Relaxed structures from a DFT study of these cases:
- a 2-atom Mn cluster on TiN(111), with a full layer of F in the places of the next N
- a single Mn adatom on TiN(111), with a full layer of F in the places of the next N
- a 3-atom Mn cluster on TiN(111), with a full layer of F in the places of the next N
- a 4-atom Mn cluster on TiN(111), with a full layer of F in the places of the next N
- a 5-atom Mn cluster on TiN(111), with a full layer of F in the places of the next N
- a 6-atom Mn cluster on TiN(111), with a full layer of F in the places of the next N

They can include metastable forms and reference structures, such as a clean host or a free molecule. Learned potentials proposed many of the starting structures, and made any amorphous part.

A slab (F12Mn6N36O12Ti48, net moment 4 μB), relaxed in r2SCAN+rVV10 with the first 48 atoms held:
114
Lattice="10.3475 0 0 -5.1737 8.9612 0 0 0 27.9" pbc="T T F"
O 1.725 0 2
O 6.898 0 2
O -0.862 1.494 2
O 4.311 1.494 2
O 1.725 2.987 2
O 6.898 2.987 2
O -0.862 4.481 2
O 4.311 4.481 2
O -3.449 5.974 2
O 1.725 5.974 2
O -0.862 7.468 2
O 4.311 7.468 2
Ti 3.449 0 2.95
Ti 8.623 0 2.95
Ti 0.862 1.494 2.95
Ti 6.036 1.494 2.95
Ti -1.725 2.987 2.95
Ti 3.449 2.987 2.95
Ti 0.862 4.481 2.95
Ti 6.036 4.481 2.95
Ti -1.725 5.974 2.95
Ti 3.449 5.974 2.95
Ti -4.312 7.468 2.95
Ti 0.862 7.468 2.95
N 0 0 4.17
N 5.174 0 4.17
N 2.587 1.494 4.17
N 7.761 1.494 4.17
N 0 2.987 4.17
N 5.174 2.987 4.17
N -2.587 4.481 4.17
N 2.587 4.481 4.17
N 0 5.974 4.17
N 5.174 5.974 4.17
N -2.587 7.468 4.17
N 2.587 7.468 4.17
Ti 1.725 0 5.389
Ti 6.898 0 5.389
Ti -0.862 1.494 5.389
Ti 4.311 1.494 5.389
Ti 1.725 2.987 5.389
Ti 6.898 2.987 5.389
Ti -0.862 4.481 5.389
Ti 4.311 4.481 5.389
Ti -3.449 5.974 5.389
Ti 1.725 5.974 5.389
Ti -0.862 7.468 5.389
Ti 4.311 7.468 5.389
N 8.627 0.016 6.627
N 0.853 1.504 6.628
N 6.052 1.489 6.62
N -1.725 2.992 6.638
N 3.436 2.987 6.601
N 0.857 4.485 6.617
N 6.037 4.482 6.619
N -1.724 5.961 6.624
N 3.439 5.981 6.611
N -4.318 7.477 6.623
N 0.869 7.456 6.623
N -1.724 8.949 6.61
Ti 2.598 1.481 7.834
Ti 5.156 2.973 7.809
Ti 5.159 5.981 7.834
Ti -2.587 7.444 7.845
Ti 0.001 8.949 7.833
Ti -0.008 0.024 7.877
Ti 7.785 1.503 7.899
Ti -0.007 3.004 7.867
Ti 2.593 4.476 7.851
Ti 7.739 4.483 7.883
Ti -0.017 5.971 7.872
Ti 2.613 7.496 7.855
N 4.28 1.51 9.021
N 1.73 2.987 9.034
N 4.29 4.49 9.016
N 1.727 5.973 9.034
N 1.729 0.011 9.058
N 6.93 2.994 9.098
N -0.878 4.479 9.122
N -3.4 5.971 9.101
N -0.86 7.43 9.083
N 4.293 7.491 9.093
N 1.748 8.954 9.094
N 9.466 1.488 9.181
Ti 5.975 1.485 10.079
Ti 5.969 4.489 10.112
Ti 6.024 7.462 10.103
Ti -1.684 8.946 10.1
Ti 0.871 1.568 10.192
Ti 3.428 3.045 10.165
Ti 0.907 4.476 10.213
Ti 3.416 5.961 10.196
Ti 0.891 7.424 10.188
Ti -1.595 3.025 10.429
Ti -1.603 5.95 10.404
Ti 3.408 8.872 10.434
F 7.535 1.528 11.282
F 5.198 2.946 11.332
F 7.547 4.51 11.343
F -2.692 7.624 11.306
F 0.232 0.003 11.366
F 5.152 0.048 11.383
F 5.272 6.006 11.389
F 2.768 1.371 11.461
Mn 2.639 4.588 12.395
Mn 0.447 5.837 12.357
F -1.444 2.901 12.508
F -1.343 6.161 12.464
F 3.359 8.726 12.527
Mn 0.364 3.214 12.61
Mn 2.498 7.07 12.646
Mn 2.447 2.154 13.538
F 3.894 3.478 13.459
Mn 1.28 4.949 14.534

A slab (F12Mn6N36O12Ti48, net moment 9.4 μB), relaxed in r2SCAN+rVV10 with the first 48 atoms held:
114
Lattice="10.3475 0 0 -5.1737 8.9612 0 0 0 27.9" pbc="T T F"
O 1.725 0 2
O 6.898 0 2
O -0.862 1.494 2
O 4.311 1.494 2
O 1.725 2.987 2
O 6.898 2.987 2
O -0.862 4.481 2
O 4.311 4.481 2
O -3.449 5.974 2
O 1.725 5.974 2
O -0.862 7.468 2
O 4.311 7.468 2
Ti 3.449 0 2.95
Ti 8.623 0 2.95
Ti 0.862 1.494 2.95
Ti 6.036 1.494 2.95
Ti -1.725 2.987 2.95
Ti 3.449 2.987 2.95
Ti 0.862 4.481 2.95
Ti 6.036 4.481 2.95
Ti -1.725 5.974 2.95
Ti 3.449 5.974 2.95
Ti -4.312 7.468 2.95
Ti 0.862 7.468 2.95
N 0 0 4.17
N 5.174 0 4.17
N 2.587 1.494 4.17
N 7.761 1.494 4.17
N 0 2.987 4.17
N 5.174 2.987 4.17
N -2.587 4.481 4.17
N 2.587 4.481 4.17
N 0 5.974 4.17
N 5.174 5.974 4.17
N -2.587 7.468 4.17
N 2.587 7.468 4.17
Ti 1.725 0 5.389
Ti 6.898 0 5.389
Ti -0.862 1.494 5.389
Ti 4.311 1.494 5.389
Ti 1.725 2.987 5.389
Ti 6.898 2.987 5.389
Ti -0.862 4.481 5.389
Ti 4.311 4.481 5.389
Ti -3.449 5.974 5.389
Ti 1.725 5.974 5.389
Ti -0.862 7.468 5.389
Ti 4.311 7.468 5.389
N 3.451 0.003 6.634
N 8.628 0.002 6.624
N 0.862 1.492 6.621
N 6.034 1.499 6.624
N -1.723 2.99 6.634
N 3.454 2.988 6.624
N 0.861 4.487 6.624
N 6.035 4.479 6.621
N -1.719 5.976 6.624
N 3.451 5.977 6.634
N -4.313 7.473 6.624
N 0.862 7.466 6.621
Ti 0.002 0.004 7.868
Ti 2.581 1.499 7.869
Ti 7.757 1.49 7.867
Ti 0.007 2.988 7.869
Ti 5.176 2.991 7.868
Ti -2.592 4.488 7.867
Ti 2.587 4.476 7.867
Ti 0.002 5.979 7.868
Ti 5.182 5.973 7.868
Ti -2.589 7.463 7.866
Ti 2.584 7.474 7.869
Ti 0.007 8.959 7.868
N 6.898 -0.001 8.992
N 1.724 2.987 8.992
N -3.45 5.974 8.995
N 1.705 0.003 9.119
N -0.847 1.473 9.112
N 4.324 1.516 9.119
N 6.88 2.99 9.118
N -0.853 4.497 9.124
N 4.324 4.465 9.118
N 1.699 5.978 9.114
N -0.85 7.452 9.118
N 4.321 7.484 9.125
Ti 3.457 0.011 10.159
Ti 8.528 0.009 10.174
Ti 6.09 1.415 10.176
Ti 0.908 1.576 10.174
Ti 3.353 2.997 10.176
Ti 8.63 2.967 10.16
Ti 0.917 4.402 10.177
Ti 6.076 4.549 10.159
Ti -1.804 5.982 10.16
Ti 3.429 5.969 10.16
Ti -4.264 7.402 10.162
Ti 0.909 7.551 10.175
F -0.005 0.012 11.474
F 5.146 0.01 11.488
F 2.605 1.472 11.483
F 7.778 1.519 11.498
F -0.026 2.991 11.485
F 5.174 2.985 11.468
F -2.559 4.447 11.528
F 2.601 4.51 11.502
F 0.007 5.976 11.47
F 5.133 5.978 11.53
F 2.608 7.449 11.483
F -2.56 7.507 11.543
Mn 5.263 3.314 13.695
Mn -0.318 6.073 13.697
Mn 5.287 8.742 13.707
Mn -2.632 4.565 13.813
Mn 5.296 6.012 13.824
Mn -2.679 7.384 13.828

A slab (F12Mn6N36O12Ti48, net moment 0.7 μB), relaxed in r2SCAN+rVV10 with the first 48 atoms held:
114
Lattice="10.3475 0 0 -5.1737 8.9612 0 0 0 27.9" pbc="T T F"
O 1.725 0 2
O 6.898 0 2
O -0.862 1.494 2
O 4.311 1.494 2
O 1.725 2.987 2
O 6.898 2.987 2
O -0.862 4.481 2
O 4.311 4.481 2
O -3.449 5.974 2
O 1.725 5.974 2
O -0.862 7.468 2
O 4.311 7.468 2
Ti 3.449 0 2.95
Ti 8.623 0 2.95
Ti 0.862 1.494 2.95
Ti 6.036 1.494 2.95
Ti -1.725 2.987 2.95
Ti 3.449 2.987 2.95
Ti 0.862 4.481 2.95
Ti 6.036 4.481 2.95
Ti -1.725 5.974 2.95
Ti 3.449 5.974 2.95
Ti -4.312 7.468 2.95
Ti 0.862 7.468 2.95
N 0 0 4.17
N 5.174 0 4.17
N 2.587 1.494 4.17
N 7.761 1.494 4.17
N 0 2.987 4.17
N 5.174 2.987 4.17
N -2.587 4.481 4.17
N 2.587 4.481 4.17
N 0 5.974 4.17
N 5.174 5.974 4.17
N -2.587 7.468 4.17
N 2.587 7.468 4.17
Ti 1.725 0 5.389
Ti 6.898 0 5.389
Ti -0.862 1.494 5.389
Ti 4.311 1.494 5.389
Ti 1.725 2.987 5.389
Ti 6.898 2.987 5.389
Ti -0.862 4.481 5.389
Ti 4.311 4.481 5.389
Ti -3.449 5.974 5.389
Ti 1.725 5.974 5.389
Ti -0.862 7.468 5.389
Ti 4.311 7.468 5.389
N 3.449 0 6.635
N 8.627 0 6.625
N 0.86 1.49 6.625
N 6.033 1.497 6.625
N -1.724 2.987 6.635
N 3.454 2.987 6.625
N 0.86 4.485 6.625
N 6.034 4.477 6.625
N -1.72 5.974 6.625
N 3.449 5.974 6.636
N -4.314 7.472 6.625
N 0.86 7.464 6.625
Ti 0 0.001 7.869
Ti 2.582 1.498 7.87
Ti 7.756 1.49 7.87
Ti 0.006 2.988 7.87
Ti 5.174 2.987 7.869
Ti -2.591 4.487 7.869
Ti 2.585 4.475 7.869
Ti 0.001 5.975 7.869
Ti 5.181 5.974 7.869
Ti -2.591 7.461 7.869
Ti 2.585 7.474 7.87
Ti 0.006 8.959 7.87
N 6.898 0 8.987
N 1.724 2.987 8.987
N -3.449 5.974 8.992
N 1.705 0.002 9.121
N -0.849 1.471 9.116
N 4.324 1.517 9.118
N 6.879 2.986 9.121
N -0.852 4.497 9.122
N 4.321 4.464 9.121
N 1.698 5.975 9.117
N -0.852 7.452 9.121
N 4.32 7.485 9.123
Ti 3.458 0.015 10.162
Ti 8.523 0.002 10.179
Ti 6.087 1.407 10.179
Ti 0.912 1.58 10.179
Ti 3.349 2.99 10.179
Ti 8.631 2.97 10.162
Ti 0.914 4.395 10.179
Ti 6.078 4.551 10.162
Ti -1.807 5.975 10.162
Ti 3.429 5.973 10.162
Ti -4.268 7.397 10.162
Ti 0.912 7.555 10.179
F -0.004 0.008 11.476
F 5.146 0 11.492
F 2.602 1.471 11.491
F 7.774 1.518 11.493
F -0.027 2.988 11.491
F 5.168 2.983 11.481
F -2.567 4.448 11.523
F 2.601 4.505 11.495
F 0.007 5.978 11.48
F 5.138 5.975 11.52
F 2.6 7.444 11.492
F -2.569 7.5 11.523
Mn 5.302 3.292 13.699
Mn -0.327 6.018 13.7
Mn -5.046 8.739 13.709
Mn -2.636 4.567 13.812
Mn 5.297 6.004 13.807
Mn -2.676 7.375 13.808

A slab (F12Mn6N36O12Ti48, net moment 9.3 μB), relaxed in r2SCAN+rVV10 with the first 48 atoms held:
114
Lattice="10.3475 0 0 -5.1737 8.9612 0 0 0 27.9" pbc="T T F"
O 1.725 0 2
O 6.898 0 2
O -0.862 1.494 2
O 4.311 1.494 2
O 1.725 2.987 2
O 6.898 2.987 2
O -0.862 4.481 2
O 4.311 4.481 2
O -3.449 5.974 2
O 1.725 5.974 2
O -0.862 7.468 2
O 4.311 7.468 2
Ti 3.449 0 2.95
Ti 8.623 0 2.95
Ti 0.862 1.494 2.95
Ti 6.036 1.494 2.95
Ti -1.725 2.987 2.95
Ti 3.449 2.987 2.95
Ti 0.862 4.481 2.95
Ti 6.036 4.481 2.95
Ti -1.725 5.974 2.95
Ti 3.449 5.974 2.95
Ti -4.312 7.468 2.95
Ti 0.862 7.468 2.95
N 0 0 4.17
N 5.174 0 4.17
N 2.587 1.494 4.17
N 7.761 1.494 4.17
N 0 2.987 4.17
N 5.174 2.987 4.17
N -2.587 4.481 4.17
N 2.587 4.481 4.17
N 0 5.974 4.17
N 5.174 5.974 4.17
N -2.587 7.468 4.17
N 2.587 7.468 4.17
Ti 1.725 0 5.389
Ti 6.898 0 5.389
Ti -0.862 1.494 5.389
Ti 4.311 1.494 5.389
Ti 1.725 2.987 5.389
Ti 6.898 2.987 5.389
Ti -0.862 4.481 5.389
Ti 4.311 4.481 5.389
Ti -3.449 5.974 5.389
Ti 1.725 5.974 5.389
Ti -0.862 7.468 5.389
Ti 4.311 7.468 5.389
N 3.447 0.004 6.623
N 0.866 1.493 6.623
N 6.036 1.494 6.636
N 3.447 2.985 6.624
N 8.62 2.99 6.625
N 0.863 4.482 6.636
N 6.04 4.481 6.625
N -1.725 5.971 6.625
N 3.449 5.979 6.627
N -4.312 7.467 6.636
N 0.867 7.468 6.625
N 3.446 8.956 6.625
Ti -0.005 0.007 7.865
Ti 2.585 1.496 7.872
Ti 7.768 1.49 7.876
Ti -0.004 2.979 7.865
Ti 5.171 2.996 7.867
Ti -2.586 4.482 7.865
Ti 2.598 4.484 7.866
Ti -0.001 5.983 7.877
Ti 5.174 5.965 7.879
Ti -2.576 7.466 7.866
Ti 2.586 7.465 7.872
Ti -0.004 8.952 7.864
N -0.855 1.493 8.99
N 4.311 4.476 8.997
N -0.864 7.471 8.996
N 1.734 0.013 9.11
N 4.294 1.495 9.108
N 1.735 2.966 9.107
N 6.91 3.008 9.116
N -0.882 4.487 9.119
N 1.73 5.996 9.132
N 6.903 5.955 9.121
N 4.288 7.461 9.121
N 1.738 8.949 9.12
Ti 8.679 0.086 10.178
Ti 0.781 1.488 10.184
Ti 6.037 1.507 10.165
Ti -1.674 2.902 10.169
Ti 3.492 3.046 10.179
Ti 0.863 4.458 10.151
Ti 5.94 4.475 10.185
Ti 3.496 5.889 10.184
Ti -1.698 6.056 10.167
Ti 0.776 7.489 10.167
Ti 6.027 7.473 10.167
Ti -1.69 8.902 10.174
F 2.592 1.493 11.372
F 7.738 1.5 11.482
F 0.013 3.016 11.485
F 5.185 2.957 11.498
F -2.56 4.469 11.464
F 0.012 5.958 11.503
F 5.191 6.001 11.49
F 2.603 7.471 11.465
F 5.184 8.93 11.493
F 5.174 0.063 11.562
F 2.536 4.434 11.586
F -2.631 7.481 11.563
Mn -2.019 4.436 13.695
Mn 2.365 7.318 13.7
Mn 2.133 4.613 13.767
Mn -2.36 7.407 13.813
Mn 0.123 8.882 13.824
Mn 0.016 6.157 13.868

A slab (F12Mn6N36O12Ti48, net moment 9.3 μB), relaxed in r2SCAN+rVV10 with the first 48 atoms held:
114
Lattice="10.3475 0 0 -5.1737 8.9612 0 0 0 27.9" pbc="T T F"
O 1.725 0 2
O 6.898 0 2
O -0.862 1.494 2
O 4.311 1.494 2
O 1.725 2.987 2
O 6.898 2.987 2
O -0.862 4.481 2
O 4.311 4.481 2
O -3.449 5.974 2
O 1.725 5.974 2
O -0.862 7.468 2
O 4.311 7.468 2
Ti 3.449 0 2.95
Ti 8.623 0 2.95
Ti 0.862 1.494 2.95
Ti 6.036 1.494 2.95
Ti -1.725 2.987 2.95
Ti 3.449 2.987 2.95
Ti 0.862 4.481 2.95
Ti 6.036 4.481 2.95
Ti -1.725 5.974 2.95
Ti 3.449 5.974 2.95
Ti -4.312 7.468 2.95
Ti 0.862 7.468 2.95
N 0 0 4.17
N 5.174 0 4.17
N 2.587 1.494 4.17
N 7.761 1.494 4.17
N 0 2.987 4.17
N 5.174 2.987 4.17
N -2.587 4.481 4.17
N 2.587 4.481 4.17
N 0 5.974 4.17
N 5.174 5.974 4.17
N -2.587 7.468 4.17
N 2.587 7.468 4.17
Ti 1.725 0 5.389
Ti 6.898 0 5.389
Ti -0.862 1.494 5.389
Ti 4.311 1.494 5.389
Ti 1.725 2.987 5.389
Ti 6.898 2.987 5.389
Ti -0.862 4.481 5.389
Ti 4.311 4.481 5.389
Ti -3.449 5.974 5.389
Ti 1.725 5.974 5.389
Ti -0.862 7.468 5.389
Ti 4.311 7.468 5.389
N 3.449 0 6.636
N 0.861 1.492 6.624
N 6.033 1.496 6.624
N -1.724 2.988 6.636
N 3.455 2.987 6.625
N 0.861 4.484 6.626
N 6.034 4.476 6.625
N -1.721 5.975 6.627
N 3.449 5.974 6.635
N -4.313 7.471 6.623
N 0.859 7.464 6.625
N 3.452 8.96 6.624
Ti 0.001 0.003 7.866
Ti 5.183 0 7.872
Ti 2.58 1.506 7.863
Ti 7.753 1.484 7.862
Ti 0.009 2.99 7.878
Ti 5.178 2.985 7.879
Ti -2.592 4.489 7.872
Ti 2.581 4.471 7.87
Ti 0 5.972 7.866
Ti 5.186 5.974 7.863
Ti -2.595 7.461 7.876
Ti 2.577 7.472 7.875
N 6.9 0.006 9.003
N 1.726 2.985 9.009
N 6.892 5.973 9.007
N -0.849 1.483 9.111
N 4.323 1.506 9.115
N 6.877 2.987 9.11
N -0.85 4.494 9.127
N 4.314 4.462 9.111
N 1.708 5.979 9.118
N -0.855 7.452 9.115
N 4.32 7.485 9.101
N -3.464 8.957 9.107
Ti 6.074 1.428 10.187
Ti 0.908 1.538 10.167
Ti 3.381 2.975 10.184
Ti 8.607 2.98 10.154
Ti 0.915 4.424 10.165
Ti 6.057 4.546 10.177
Ti -1.814 5.982 10.172
Ti 3.462 5.986 10.163
Ti 6.07 7.398 10.184
Ti 0.907 7.553 10.176
Ti -1.725 8.957 10.17
Ti 3.379 8.956 10.169
F -0.003 0.004 11.373
F 5.175 2.986 11.38
F -0.041 3.002 11.502
F -0.006 5.998 11.453
F 5.142 5.969 11.489
F -2.569 7.49 11.488
F 2.605 7.451 11.479
F -0.03 8.958 11.492
F 2.582 1.428 11.597
F 7.811 1.498 11.581
F 2.636 4.515 11.566
F 7.76 4.453 11.554
Mn 0.105 5.937 13.732
Mn 8.444 1.42 13.794
Mn 2.118 1.647 13.767
Mn -2.349 4.41 13.825
Mn 2.365 4.36 13.786
Mn 0.042 3.222 13.865

A slab (F12Mn6N36O12Ti48, net moment 0.5 μB), relaxed in RPBE with the first 48 atoms held:
114
Lattice="10.3475 0 0 -5.1737 8.9612 0 0 0 27.9" pbc="T T F"
O 1.725 0 2
O 6.898 0 2
O -0.862 1.494 2
O 4.311 1.494 2
O 1.725 2.987 2
O 6.898 2.987 2
O -0.862 4.481 2
O 4.311 4.481 2
O -3.449 5.974 2
O 1.725 5.974 2
O -0.862 7.468 2
O 4.311 7.468 2
Ti 3.449 0 2.95
Ti 8.623 0 2.95
Ti 0.862 1.494 2.95
Ti 6.036 1.494 2.95
Ti -1.725 2.987 2.95
Ti 3.449 2.987 2.95
Ti 0.862 4.481 2.95
Ti 6.036 4.481 2.95
Ti -1.725 5.974 2.95
Ti 3.449 5.974 2.95
Ti -4.312 7.468 2.95
Ti 0.862 7.468 2.95
N 0 0 4.17
N 5.174 0 4.17
N 2.587 1.494 4.17
N 7.761 1.494 4.17
N 0 2.987 4.17
N 5.174 2.987 4.17
N -2.587 4.481 4.17
N 2.587 4.481 4.17
N 0 5.974 4.17
N 5.174 5.974 4.17
N -2.587 7.468 4.17
N 2.587 7.468 4.17
Ti 1.725 0 5.389
Ti 6.898 0 5.389
Ti -0.862 1.494 5.389
Ti 4.311 1.494 5.389
Ti 1.725 2.987 5.389
Ti 6.898 2.987 5.389
Ti -0.862 4.481 5.389
Ti 4.311 4.481 5.389
Ti -3.449 5.974 5.389
Ti 1.725 5.974 5.389
Ti -0.862 7.468 5.389
Ti 4.311 7.468 5.389
N 8.621 0.001 6.66
N 0.863 1.495 6.66
N 6.037 1.493 6.661
N -1.726 2.99 6.656
N 3.446 2.984 6.66
N 0.863 4.48 6.661
N 6.036 4.482 6.661
N -1.726 5.976 6.66
N 3.45 5.974 6.657
N -4.31 7.466 6.665
N 0.867 7.469 6.66
N -1.725 8.96 6.657
Ti -0.002 0.002 7.919
Ti 2.586 1.483 7.928
Ti 7.766 1.501 7.922
Ti -0.01 2.986 7.922
Ti 5.168 2.989 7.919
Ti -2.588 4.483 7.926
Ti 2.595 4.483 7.919
Ti 0.001 5.98 7.919
Ti 5.169 5.973 7.928
Ti -2.583 7.471 7.928
Ti 2.597 7.464 7.928
Ti -0.006 8.956 7.918
N -0.864 1.496 9.14
N 4.31 4.484 9.146
N -0.865 7.47 9.147
N 6.907 0 9.18
N 4.308 1.49 9.152
N 1.722 2.98 9.18
N 6.901 2.99 9.157
N -0.866 4.479 9.153
N -3.454 5.983 9.202
N 1.73 5.975 9.157
N 4.313 7.465 9.168
N -3.447 8.957 9.173
Ti 3.473 0.007 10.263
Ti 8.643 0.016 10.27
Ti 0.837 1.487 10.27
Ti 6.024 1.509 10.269
Ti -1.715 2.975 10.269
Ti 3.474 2.998 10.269
Ti 6.02 4.445 10.262
Ti 0.851 4.497 10.269
Ti -1.685 5.967 10.262
Ti 3.436 5.959 10.263
Ti 0.839 7.454 10.269
Ti 6.017 7.495 10.271
F 5.175 0 11.6
F 2.581 1.488 11.577
F 7.76 1.487 11.595
F 0.007 2.984 11.599
F 5.176 2.99 11.626
F -2.592 4.489 11.577
F 2.586 4.48 11.596
F -0.002 5.974 11.626
F 2.593 7.47 11.577
F -0.018 0.038 11.804
F 5.155 5.939 11.76
F -2.547 7.463 11.754
Mn 5.258 6.087 13.953
Mn -2.722 7.433 13.951
Mn -5.098 8.853 14.021
Mn 6.755 6.208 15.948
Mn 4.502 7.426 15.973
Mn -3.486 8.763 15.971

A slab (F12Mn6N36O12Ti48, net moment 1 μB), relaxed in PBEsol with the first 48 atoms held:
114
Lattice="10.3475 0 0 -5.1737 8.9612 0 0 0 27.9" pbc="T T F"
O 1.725 0 2
O 6.898 0 2
O -0.862 1.494 2
O 4.311 1.494 2
O 1.725 2.987 2
O 6.898 2.987 2
O -0.862 4.481 2
O 4.311 4.481 2
O -3.449 5.974 2
O 1.725 5.974 2
O -0.862 7.468 2
O 4.311 7.468 2
Ti 3.449 0 2.95
Ti 8.623 0 2.95
Ti 0.862 1.494 2.95
Ti 6.036 1.494 2.95
Ti -1.725 2.987 2.95
Ti 3.449 2.987 2.95
Ti 0.862 4.481 2.95
Ti 6.036 4.481 2.95
Ti -1.725 5.974 2.95
Ti 3.449 5.974 2.95
Ti -4.312 7.468 2.95
Ti 0.862 7.468 2.95
N 0 0 4.17
N 5.174 0 4.17
N 2.587 1.494 4.17
N 7.761 1.494 4.17
N 0 2.987 4.17
N 5.174 2.987 4.17
N -2.587 4.481 4.17
N 2.587 4.481 4.17
N 0 5.974 4.17
N 5.174 5.974 4.17
N -2.587 7.468 4.17
N 2.587 7.468 4.17
Ti 1.725 0 5.389
Ti 6.898 0 5.389
Ti -0.862 1.494 5.389
Ti 4.311 1.494 5.389
Ti 1.725 2.987 5.389
Ti 6.898 2.987 5.389
Ti -0.862 4.481 5.389
Ti 4.311 4.481 5.389
Ti -3.449 5.974 5.389
Ti 1.725 5.974 5.389
Ti -0.862 7.468 5.389
Ti 4.311 7.468 5.389
N 8.627 0.002 6.614
N 0.86 1.491 6.614
N 6.036 1.494 6.609
N -1.726 2.99 6.612
N 3.448 2.985 6.612
N 0.862 4.48 6.609
N 6.033 4.483 6.614
N -1.725 5.978 6.614
N 3.453 5.973 6.614
N -4.311 7.468 6.617
N 0.865 7.468 6.612
N -1.726 8.958 6.614
Ti 5.178 0 7.843
Ti 2.582 1.486 7.849
Ti 7.76 1.497 7.845
Ti -0.002 2.99 7.845
Ti 5.172 2.985 7.844
Ti -2.592 4.49 7.849
Ti 2.585 4.477 7.843
Ti 0.003 5.975 7.844
Ti 2.596 7.468 7.85
Ti 5.177 5.979 7.855
Ti -2.593 7.468 7.855
Ti -5.171 8.956 7.855
N 6.894 0.001 9.039
N 4.315 1.498 9.037
N 1.726 2.992 9.039
N 6.9 2.982 9.038
N -0.858 4.477 9.038
N 1.719 5.973 9.037
N -0.861 1.492 9.064
N 4.313 4.483 9.062
N -3.454 5.982 9.076
N -0.865 7.468 9.062
N 4.321 7.468 9.076
N -3.454 8.953 9.076
Ti 3.469 0.033 10.113
Ti 8.586 0.001 10.117
Ti 0.88 1.527 10.117
Ti 6.035 1.493 10.121
Ti -1.729 2.996 10.123
Ti 3.445 2.98 10.122
Ti 6.055 4.446 10.116
Ti 0.863 4.481 10.121
Ti -1.704 5.941 10.116
Ti 3.411 5.973 10.113
Ti -4.31 7.466 10.134
Ti 0.871 7.468 10.122
F 5.173 0.001 11.388
F 2.592 1.497 11.402
F 7.758 1.496 11.386
F 0 2.991 11.386
F 5.174 2.986 11.387
F -2.586 4.479 11.403
F 2.587 4.481 11.388
F 0.001 5.974 11.387
F 2.582 7.465 11.402
F -0.062 0.109 11.514
F 5.108 5.864 11.513
F -2.461 7.47 11.513
Mn 5.196 6.209 13.547
Mn -2.809 7.567 13.546
Mn -5.012 8.684 13.513
Mn -3.591 6.225 15.277
Mn 4.529 7.564 15.335
Mn -3.638 8.821 15.335

A slab (F12Mn6N36O12Ti48, net moment 0.2 μB), relaxed in RPBE with the first 48 atoms held:
114
Lattice="10.3475 0 0 -5.1737 8.9612 0 0 0 27.9" pbc="T T F"
O 1.725 0 2
O 6.898 0 2
O -0.862 1.494 2
O 4.311 1.494 2
O 1.725 2.987 2
O 6.898 2.987 2
O -0.862 4.481 2
O 4.311 4.481 2
O -3.449 5.974 2
O 1.725 5.974 2
O -0.862 7.468 2
O 4.311 7.468 2
Ti 3.449 0 2.95
Ti 8.623 0 2.95
Ti 0.862 1.494 2.95
Ti 6.036 1.494 2.95
Ti -1.725 2.987 2.95
Ti 3.449 2.987 2.95
Ti 0.862 4.481 2.95
Ti 6.036 4.481 2.95
Ti -1.725 5.974 2.95
Ti 3.449 5.974 2.95
Ti -4.312 7.468 2.95
Ti 0.862 7.468 2.95
N 0 0 4.17
N 5.174 0 4.17
N 2.587 1.494 4.17
N 7.761 1.494 4.17
N 0 2.987 4.17
N 5.174 2.987 4.17
N -2.587 4.481 4.17
N 2.587 4.481 4.17
N 0 5.974 4.17
N 5.174 5.974 4.17
N -2.587 7.468 4.17
N 2.587 7.468 4.17
Ti 1.725 0 5.389
Ti 6.898 0 5.389
Ti -0.862 1.494 5.389
Ti 4.311 1.494 5.389
Ti 1.725 2.987 5.389
Ti 6.898 2.987 5.389
Ti -0.862 4.481 5.389
Ti 4.311 4.481 5.389
Ti -3.449 5.974 5.389
Ti 1.725 5.974 5.389
Ti -0.862 7.468 5.389
Ti 4.311 7.468 5.389
N 3.447 0.003 6.658
N 0.864 1.491 6.659
N 6.035 1.495 6.669
N -1.726 2.99 6.658
N 3.447 2.985 6.659
N 0.863 4.48 6.669
N 6.039 4.482 6.659
N -1.723 5.971 6.658
N 3.447 5.978 6.661
N -4.311 7.467 6.669
N 0.869 7.468 6.66
N 3.446 8.956 6.66
Ti 10.337 0.002 7.922
Ti 2.584 1.495 7.923
Ti 7.77 1.492 7.918
Ti -0.004 2.977 7.916
Ti 5.168 2.997 7.918
Ti -2.586 4.484 7.923
Ti 2.597 4.481 7.921
Ti 0.003 5.984 7.922
Ti 5.168 5.966 7.92
Ti -2.576 7.465 7.916
Ti 2.589 7.465 7.932
Ti -0.003 8.952 7.918
N -0.859 1.499 9.081
N 4.312 4.48 9.089
N -0.868 7.468 9.081
N 1.73 0.008 9.184
N 4.295 1.499 9.183
N 1.732 2.974 9.187
N 6.902 3.004 9.184
N -0.872 4.48 9.183
N -3.441 5.962 9.187
N 1.743 5.986 9.211
N 4.292 7.458 9.21
N 1.732 8.948 9.195
Ti 8.666 0.086 10.27
Ti 0.792 1.496 10.276
Ti 6.034 1.495 10.27
Ti 8.657 2.924 10.278
Ti 3.488 3.038 10.277
Ti 0.848 4.471 10.266
Ti 5.972 4.474 10.277
Ti 3.493 5.902 10.285
Ti -1.69 6.036 10.277
Ti -4.298 7.474 10.266
Ti 0.766 7.474 10.27
Ti -1.686 8.901 10.278
F 2.588 1.498 11.523
F 7.757 4.482 11.523
F 5.188 0.01 11.632
F 7.745 1.486 11.631
F 0.014 3.009 11.631
F 5.184 2.97 11.631
F 0.019 5.958 11.626
F -2.612 7.467 11.63
F 5.179 8.936 11.626
F 2.567 7.504 11.681
F 2.548 4.439 11.802
F 5.23 5.987 11.804
Mn 2.62 7.411 13.884
Mn 2.635 4.668 13.972
Mn 4.985 6.026 13.974
Mn 1.851 6.095 15.904
Mn 4.139 7.414 15.907
Mn 4.121 4.805 16.009
